wurtzite GaN in P63mc, No. 186, complex of a boron-for-gallium substitution and the nitrogen self-interstitial (B(Ga)–N(i)), charge 0, Cs symmetry, local vibrational mode: the highest of 10, an asymmetric N-N-B stretch; RPBE at r2SCAN's lattice; harmonic wavenumber 1283 cm-1
amorphous In-Ga-Zn-O (In:Ga:Zn = 1:3:6), O atom (neighbours Ga at 1.85 Å (which has 3 O), Zn at 1.96 Å (4 O), In at 2.14 Å (5 O); 3.1 Å from the defect) at an O vacancy holding one H (charge 0; as H on metal; the missing O was bonded to 1 Ga and 3 Zn; nearest metals Zn at 1.6 Å, Ga at 1.8 Å, Zn at 2.2 Å, Zn at 2.7 Å and Zn at 3.5 Å); HSE06 on r2SCAN geometries (remark: not checked against measurements; a learned potential made the glass; this form is never the stable one in HSE06); isotropic ¹⁷O hyperfine coupling -73.0 MHz; principal ¹⁷O hyperfine value (smallest in size) -58.0 MHz; principal ¹⁷O hyperfine value (middle in size) -59.0 MHz; principal ¹⁷O hyperfine value (largest in size) -101 MHz
reconstructed amorphous InGaZnO4 with OH, recoil ejection of In from the surface, In atom 2.19 Å below the topmost atom, with 6 In-O bonds to the surface, recoil along the outward surface normal, 1.16 nm² cell, 0 K; DFT (r2SCAN) (remark: a learned potential made the glass); mean length of its In-O bonds to the surface (before the kick) 2.20 Å; Bader charge of the kicked In (before the kick) 1.96 e; mean Bader charge of the O bonded to it (before the kick) -1.30 e
uncovered (-111) face of HfO2 in the monoclinic phase, one impact of a neutral 25 eV He atom, 0 K slab, normal-incidence trajectory whose line lies 0.80 Å from O 1.2 Å under the top and 1.59 Å from Hf 1.2 Å under the top; RPBE on r2SCAN geometries (remark: not checked against measurements; one trajectory, not a mean); lasting energy change (of the relaxed slab holding the He and whatever left it, at rest, over the untouched slab and the free projectile) 1.31 eV
a-Ta3N5, reaction Ta-N + NH3 → Ta-NH2 + H-N of one molecule with one Ta-N bond, one bond selected for low E_TS, r = 1.97 Å, CN(attacked Ta) = 5 N, CN(leaving N) = 3 Ta, θ(Ta–N–Ta) = 100° and 135° relative to the bond; r2SCAN on r2SCAN+rVV10 geometries (remark: barely checked against measurements; a learned potential made the glass; other bonds change too; probably about 0.2 eV too low, to judge by coupled cluster on molecules; the search is unsure in glasses with a metal; includes the molecule's move from another atom, where it may react more easily; the attacked bond doesn't fully break); activation barrier (from the molecule's lowest state beside the bond) 0.52 eV
clean Ta(110), surface Ta atom (bonded to H and 10 Ta, and to C of the adsorbate; level with the adsorbate-free surface's top heavy atom; one of 3 alike) beside reacted GaMe3 (split into CH3Ga (on Ta) and 2 × CH3 (on Ta)), θ = 0.81 nm⁻²; r2SCAN on r2SCAN+rVV10 geometries (remark: other products may be lower); Bader charge of Ta (ground state) 0.11 e; Bader charge of Ta (with the core hole, counting its charge) -0.59 e; range of the initial-state Ta 4f7/2 shifts over the like atoms (highest less lowest) 0.05 eV
amorphous In-Ga-Zn-O (In:Ga:Zn = 2:1:3), O atom (bonded to 2 In and 1 Ga at 1.89 to 2.30 Å), quenched, defect-free, sample ID 3; DFT (r2SCAN) (remark: such values missed their lab check; a learned potential made the glass); quadrupole coupling C_Q of ¹⁷O 4.99 MHz; field-gradient asymmetry η 0.05
amorphous In-Ga-Zn-O (In:Ga:Zn = 3:1:1), 14 Ga atoms, quenched, defect-free, sample ID 7; HSE06 on r2SCAN geometries (remark: such values missed their lab check; a learned potential made the glass); mean size of the quadrupole coupling C_Q of ⁷¹Ga (over all) 19.0 MHz; mean size of the quadrupole coupling C_Q of ⁷¹Ga (over the 6 bonded to 4 O) 19.8 MHz; mean size of the quadrupole coupling C_Q of ⁷¹Ga (over the 8 bonded to 5 O) 18.4 MHz
one N atom on free-standing monolayer h-BN with a four-atom hole (one B and its three neighbours); HSE06-D3(BJ) on r2SCAN+rVV10 geometries (remark: barely checked against measurements); binding energy (at its deepest site, against the free atom, positive if bound) 6.52 eV; energy relative to ½ N2 (at its deepest site) -1.65 eV; energy relative to an adatom on the pristine sheet (at its deepest site) -6.32 eV
amorphous oxide of Ga and Zn in the atomic ratio 1:1, Ga atom (bonded to 4 O at 1.83 to 1.92 Å) (the higher in coupling of 2 such), quenched, defect-free, sample ID 5; DFT (r2SCAN) (remark: such values missed their lab check; a learned potential made the glass); quadrupole coupling C_Q of ⁷¹Ga 24.0 MHz; field-gradient asymmetry η 0.37
gaseous MgHEt, name: ethylhydridomagnesium; binary-encounter-Bethe (BEB) theory on G0W0 levels//ωB97X-D3(BJ) (remark: not checked against measurements); total electron-impact ionization cross section at 10 eV 0.254 Å²; total electron-impact ionization cross section at 12 eV 0.920 Å²; total electron-impact ionization cross section at 15 eV 2.48 Å²; total electron-impact ionization cross section at 20 eV 5.02 Å²; total electron-impact ionization cross section at 30 eV 8.11 Å²; total electron-impact ionization cross section at 50 eV 10.0 Å²
rutile TiO2 in P42/mnm, No. 136, molybdenum-for-titanium substitution (MoTi), spin magnetic moments of 0 and 1 μB in charge states +2 and +1, respectively; DD-r2SCAN (remark: depends on the cell's size); mass-weighted displacement ΔQ between the charge states (+2/+1) 2.75 amu^½ Å; largest displacement of an atom between the charge states (+2/+1) 0.14 Å
B4 ZnO, barium-for-zinc substitution (BaZn), charge state 0, 1×10²⁰ defects per cm³; PBEsol (partly with r2SCAN force constants) + T-matrix and Boltzmann transport (remark: the same calculation in r2SCAN missed its lab check); mean phonon-defect scattering rate from the mass change alone (1.5 THz) 2.1 ns⁻¹; mean phonon-defect scattering rate from the mass change alone (2 THz) 14 ns⁻¹; mean phonon-defect scattering rate from the mass change alone (3 THz) 24 ns⁻¹; mean phonon-defect scattering rate from the mass change alone (4 THz) 18 ns⁻¹
initially bare Cu(110), then modified (added S: 8.4 per nm²), recoil ejection of S from the surface, kick along the outward normal to the S atom, which has 4 S-Cu bonds to the surface and is outermost, 0.72 nm² cell at 0 K, one trajectory after a recoil of 6.292 eV; r2SCAN molecular dynamics; greatest force pulling the S back 2.62 eV/Å; rise of the S at the greatest force 1.33 Å; angle of its flight from the normal (as the S comes clear) 49 degrees; kinetic energy of its lateral motion (as the S comes clear) 0.33 eV; kinetic energy of the slab (as the S comes clear) 0.44 eV; largest displacement in the slab (as the S comes clear) 0.88 Å
Ge vacancy near the SiO2/Si0.75Ge0.25(001) interface (Si0.75Ge0.25 strained to Si), 2.1 Å deep in Si0.75Ge0.25 from interface 1, site coordinated by 1 Ge and 3 Si; HISS (remark: one site in one model; the defect moves or rebonds away from this site; includes a wider rearrangement of the stack; its rebonding leaves an atom further out short of a bond; the same calculation in HSE06 missed its lab check); transition level above valence band of Si0.75Ge0.25 (+1/0) 0.01 eV; transition level above valence band of Si0.75Ge0.25 (0/-1) 0.59 eV
CuCl(110), ligand transfer Cl* + Hdmae → dmae* + HCl (dmae = 2-dimethylaminoethoxide), which hands dmae to a top Cu atom (originally bonded to 3 Cl), 1.60 nm² cell; rev-vdW-DF2//r2SCAN+rVV10 (remark: not checked against measurements; the whole slab distorted, so it may not be the real surface); reaction energy (from the separated reactants to the adsorbed products, before desorption) 0.59 eV; reaction energy (from the separated reactants to the separated products, in the surface's lowest form found) 0.24 eV
RhSi in Pnma, dissolved Sb, rich limits set by the pure elements or spontaneous vacancies, ignoring other compounds; RPBE on r2SCAN geometries (remark: not checked against measurements); equilibrium activation energy of diffusion as an interstitial, from its most stable site (Rh-rich) 6.03 eV; equilibrium activation energy of diffusion as an interstitial, from its most stable site (Si-rich) 4.45 eV
cubic Y2O3 in Ia-3, interstitial Mn; r2SCAN with HSE06 band edges (remark: a lower state may be missing; less sure for a partly filled d or f shell; the host's gap may be too narrow); transition level above valence band (+2/+1) 3.94 eV; transition level below conduction band (+2/+1) 1.71 eV; transition level above valence band (+1/0) 4.67 eV; transition level below conduction band (+1/0) 0.99 eV; transition level above valence band (0/-1) 4.93 eV; transition level below conduction band (0/-1) 0.73 eV
Li+Y co-substituted rocksalt ZnO (cation-site fractions: 8.33% Li, 8.33% Y), no applied stress, one SQS realization with cell contents Zn40Li4Y4O48; DFT (PBEsol) (remark: not checked against measurements); lattice constant a 4.312 Å
ScF3(100) surface at a six-coordinate site, ligand transfer F* + Al(CH3)3 → CH3* + AlF(CH3)2, which hands CH3 to a top Sc atom (originally bonded to 6 F), lateral cell area of 1.62 nm²; RPBE//r2SCAN+rVV10 (remark: not checked against measurements); adsorption energy before reaction (negative if bound) -0.41 eV; reaction energy (from the separated reactants to the separated products) 0.56 eV; reaction energy (from the separated reactants to the adsorbed products, before desorption) -0.54 eV; desorption energy of the gaseous product 1.10 eV
amorphous In-Zn oxide (In:Zn = 5:1), In atom (bonded to 4 O at 2.04 to 2.17 Å), defect-free, quenched sample 4; DFT (r2SCAN) (remark: such values missed their lab check, which had only other elements; a learned potential made the glass); quadrupole coupling C_Q of ¹¹⁵In -311 MHz; field-gradient asymmetry η 0.34
an extra Rh atom in amorphous sp²-bonded BN, charge +1, mean over cells; PBEsol on r2SCAN geometries (remark: not checked against measurements; the glass is a bond-switching model; the guest binds to a flaw of the glass in some cells; a saddle is unconfirmed); barrier to migrate 10 Å from its lowest site 2.52 eV
P in Cmce, No. 64, black-phosphorus type, lattice parameters a < c < b, tensile strain along [100] with other stresses relaxed; r2SCAN+rVV10; transverse strain (perpendicular to the load and to [010], at 1% tensile strain) -0.7 %; transverse strain (perpendicular to the load and to [010], at 2.5% tensile strain) -1.9 %; transverse strain (perpendicular to the load and to [010], at 5% tensile strain) -4.0 %; transverse strain (perpendicular to the load and to [010], at 7.5% tensile strain) -6.4 %; transverse strain (perpendicular to the load and to [010], at 10% tensile strain) -8.7 %; transverse strain (perpendicular to the load and to [010], at 12.5% tensile strain) -10.6 %
hafnium adatom on tungsten (110); r2SCAN+rVV10 (remark: this method missed its lab check on metal adatoms); adsorption energy from the free atom (negative if bound) -6.660 eV
amorphous In-Ga-Zn-O (In:Ga:Zn = 10:1:1), In atom (bonded to 6 O; 3.49 Å from the defect) at an O vacancy holding two H (charge +2; as one H on metal and a hydroxyl; the missing O was bonded to 2 Ga and 1 Zn; nearest metals Ga at 1.8 Å, Zn at 1.9 Å, Ga at 2.8 Å, Ga at 3.2 Å and In at 3.5 Å); HSE06 on r2SCAN geometries (remark: such values missed their lab check, which had only other elements; a learned potential made the glass); quadrupole coupling C_Q of ¹¹⁵In -270 MHz
wurtzite AlN, zirconium-for-aluminum substitution (ZrAl), q = -1, S = 2/2, n_def = 1×10²⁰ cm⁻³, without phonon–carrier scattering, orientational average; PBEsol (partly with r2SCAN force constants) + T-matrix and Boltzmann transport (remark: the same calculation in r2SCAN missed its lab check on dopants that give free carriers; the defect's scattering is probably a little low; leaves out scattering by the defect's spin or reorientation; from a small supercell, whose images affect the defect strongly); lattice thermal conductivity at 300 K (with only the defect's force-constant change) 140 W/(m K)
A-La2O3, tin-for-lanthanum substitution (SnLa), charge 0, spin 1/2, about C3v symmetry, nucleus: O with 5 La at 2.42 to 2.83 Å, 3.21 Å from the atom with the most spin, mean of 3 alike; hybrid DFT (HSE06) (remark: this charge is never the stable one); principal ¹⁷O hyperfine value (smallest in size) -8.61 MHz; principal ¹⁷O hyperfine value (middle in size) -8.74 MHz; principal ¹⁷O hyperfine value (largest in size) -20.7 MHz; core-polarization part of the isotropic ¹⁷O hyperfine coupling 3.25 MHz
Ir in Fm-3m, No. 225, kink in the [011]-oriented step on the (100) surface, calculated on vicinal (29 -5 3) with 9.8 Å wide terraces and a kink–kink distance of 10.8 Å, no reconstruction; DFT (PBEsol); lowering of the kink energy by relaxation 80 meV; number of missing neighbours per kink (within 3.25 Å, beyond the straight step's) 1
F-43m AlAs host with zinc incorporated at 3.12% of the aluminum lattice positions (6.8×10²⁰ cm⁻³), periodically repeated neutral dopants, lattice constants fixed at the undoped r2SCAN values, no SOC; LAK on r2SCAN geometries (remark: not checked against measurements); Fermi level below the valence band edge (undoped host with as many holes in rigid bands) 0.146 eV; density of states at the Fermi level (undoped host with as many holes in rigid bands) 6.9e+21 per eV per cm³
monoclinic HfO2(001) slab supported on non-crystalline SiO2, Hf atom (bonded to 6 O at 1.92 to 2.22 Å; 4.0 Å from the defect's centre; 1.7 Å into the monoclinic HfO2 from the interface) at interstitial H (charge +1; 0.5 Å into the amorphous SiO2 from the interface) in a stack; r2SCAN ΔSCF on HSE06 geometries (remark: atoms' shifts narrowly missed their lab check; one small model of the interface; the frozen core made Hf's shifts 21% too large in test molecules); core-level Hf 4f binding-energy shift (relative to the mean line inside the monoclinic HfO2 without the defect) -0.01 eV
Li+Nb co-substituted rocksalt GaN (cation-site fractions: 4.17% Li, 4.17% Nb), no applied stress, one SQS realization with cell contents Ga44Li2Nb2N48; r2SCAN+rVV10 (remark: this method missed its lab check); energy relative to the wurtzite phase 740.3 meV per formula unit
amorphous oxide of In and Zn in the atomic ratio 1:5, O atom (neighbours Zn at 1.86 Å (which has 3 O), Zn at 1.95 Å (4 O), Zn at 2.14 Å (4 O), In at 2.17 Å (5 O); 2.46 Å from the defect) at an O vacancy (charge +2; the missing O was bonded to 1 In and 3 Zn; nearest metals Zn at 2.0 Å, Zn at 2.2 Å, Zn at 2.5 Å, In at 2.6 Å and In at 3.3 Å); r2SCAN ΔSCF (remark: not checked against measurements; a learned potential made the glass; without the cell's charged background, about 0.2 eV higher per unit of positive charge); core-level O 1s binding-energy shift (relative to its element's mean in the defect-free film) 0.49 eV